Simulation summary

baddeleyite (ZrO₂), O–Cl complex (Oᵢ–Cl(O)), charge -2, spin 1/2, on the O site with 3 Zr at a mean 2.09 Å, about C1 symmetry, nucleus: Zr with 7 O at 2.05 to 2.28 Å, 5.63 Å from the atom with the most spin by PBEsol on HSE06 geometries (remark: hardly checked against measurements for such a metal; much of the isotropic part may be the PAW potential's error; the isotropic part is numerically unsure by about 3 MHz; the orbital term is left out, and may be large; the isotropic part lacks core polarization) => ⁹¹Zr Fermi contact term A_iso -7.58 MHz
ordered Hf₀.₅Zr₀.₅O₂ (Pc), C–C complex (C(O)–C(O)), polar orthorhombic phase, Hf and Zr in alternate (001) planes, charge -1, spin 1/2, on the O site with 2 Hf and 2 Zr at a mean 2.19 Å and the O site with 2 Hf and 2 Zr at a mean 2.19 Å, about C1 symmetry, nucleus: Zr with 6 O at 2.04 to 2.76 Å and 2 C at 2.17 to 2.21 Å, 2.21 Å from the atom with the most spin by DD-PBE0 on HSE06 geometries (remark: hardly checked against measurements for such a metal; this charge is never the stable one; the isotropic part is numerically unsure by about 3 MHz; the isotropic part lacks core polarization) => ⁹¹Zr Fermi contact term A_iso 10.1 MHz